DFT results

In3As2Sb (space group Cmc21), (110) slab, film 8.6 angstroms in thickness / DFT (r2SCAN) / electron affinity: 3.83 eV
Y2Al3Si2 (space group C2/m), yttrium-site zirconium, site fraction 1/8 / hybrid DFT (HSE06) / substitution energy: 0.22 eV
ZrRhCuSi2 (space group I-4m2), (100) slab, film 5.6 angstroms in thickness / SG4 / density of states within about 0.2 eV of the Fermi level: 0.924 states/eV per atom
Ti2InN MAX phase / optB86b-vdW / density of states within about 0.4 eV of the Fermi level: 0.542 states/eV per atom
NiCo (space group P2/m) / DFT (PBEsol) / net magnetic moment: 1.15 μB per atom [measured: Co0.5Ni0.5 (alloy, Fm-3m): saturation moment per atom = 1.14 μB]
ZB GaAs, gallium-site copper, site fraction 1/16 / hybrid DFT (HSE06) (remark: doubtful) / net spin moment of the cell: 0.250 μB / largest spin moment on one atom: 0.030 μB
Mg3La4Sc (space group P4/mmm), (110) slab, film 8.2 angstroms in thickness / DFT (PBEsol) / density of states within about 0.2 eV of the Fermi level: 1.397 states/eV per atom
NbRu3Ni2Al4 (space group Amm2), (010) surface, 4.2 Å film / r2SCAN+rVV10 (remark: doubtful) / density of states within about 0.2 eV of the Fermi level: 0.673 states/eV per atom
ScIn3GaN5 (space group R3m), neutral missing nitrogen atom (next to 3 In and 1 Sc), 30-atom simulation cell / DD-r2SCANH (remark: doubtful) / net spin moment of the cell: 1 μB
MgCd4S2Te3 (space group R3m) / PET-OMAD-S+D3(BJ) (machine-learned potential) / shear modulus (Hill average): 13.04 GPa / Young's modulus (Hill average): 35.95 GPa / elastic constant C11: 70.46 GPa / elastic constant C12: 39.14 GPa / elastic constant C13: 36.12 GPa / elastic constant C33: 80.20 GPa
MgLaY, (100)-cut slab, t ≈ 8 Å, outermost Mg atoms replaced with In / DFT (PBEsol) / density of states within about 0.2 eV of the Fermi level: 1.790 states/eV per atom
GeSb2Te4 (space group Pbam), neutral tellurium self-interstitial, 28-site supercell, all Δμ = 0 relative to the elemental phases / r2SCAN+rVV10 / formation energy: 0.54 eV
Na5H4F (space group R-3m), neutral sodium self-interstitial, 30-site supercell, all Δμ = 0 relative to the elemental phases / SCAN+rVV10 (remark: doubtful: it includes the strain energy of another functional's geometry) / formation energy: 3.26 eV
PtPd9Ag2 (space group P4/mmm), silver-site magnesium, site fraction 1/4 / hybrid DFT (HSE06) / substitution energy: -2.34 eV
Ag2SnGeTe4 (space group Fmm2), neutral missing tellurium atom (site 1 of 2), 32-site supercell, all Δμ = 0 relative to the elemental phases / PET-OMAD-S (machine-learned potential) (remark: doubtful: it relaxed to a cell whose proportions differ from the given one's by over 8%) / formation energy: 0.43 eV
rhombohedral V2O3 / OFR2 / net magnetic moment: 0.80 μB per atom
YAlSi (space group P31m), neutral boron interstitial, 27-atom simulation cell / DFT-LDA / density of states within about 0.4 eV of the Fermi level: 0.399 states/eV per atom
CaRu2C2 (space group I4/mmm), neutral missing calcium atom, 25-site supercell, all Δμ = 0 relative to the elemental phases / hybrid DFT (HSE06) (remark: doubtful: it includes the strain energy of another functional's geometry) / formation energy: 2.77 eV
TiSTe (space group P2/m), 2D sheet, 1L / rVV10 / density of states within about 0.2 eV of the Fermi level: 0.317 states/eV per atom
MnCu2TeO6 (space group R3) / DFT-LDA (remark: doubtful: the moment doesn't fit the electron count, so bands are partly filled on this k-mesh) / largest spin moment on one atom: 2.346 μB
SiO2 (space group P1) / DD-RSH-CAM / calculated widest gap near the Fermi level: 11.43 eV / calculated gap between filled and empty levels: 11.43 eV [measured: SiO2 (phase not stated): band gap = 9.0 eV (300 K)]
HfIrAl2 (space group Cmcm), (010) slab, film 19.1 angstroms in thickness / hybrid DFT (HSE06) / calculated band gap: 0.00 eV
MgRh2ZnGa2 (space group P-3m1), neutral missing magnesium atom, 36-site supercell, all Δμ = 0 relative to the elemental phases / DFT (r2SCAN) / formation energy: 0.17 eV
1T-PdTe2, palladium-site silver, site fraction 1/9 / DFT (r2SCAN) / substitution energy: 1.16 eV